Formula; Symmetry; Theory; V/N [Å³ per atom]
trigonal Sr2NH; P-3m1, no. 164; PBEsol; 19
cubic Al12Si; Im-3, no. 204; r²SCAN; 17
monoclinic Ag5Au6Ge; C2/m, no. 12; PBEsol; 17
orthorhombic Sn4NiSb5; Fmmm, no. 69; PET-OMat-S (machine-learned potential); 27